Calculated properties

We ran HSE06 at r2SCAN's lattice on the B–P complex (B_Si–P_Si) in alpha-quartz silica (P3221) (defect charge 0, C1 point symmetry) and found that its ⟨d(B–O)⟩ over 3 O neighbors of the defect B is 1.373 Å and its length of the shortest P–O bond at the defect center is 1.459 Å.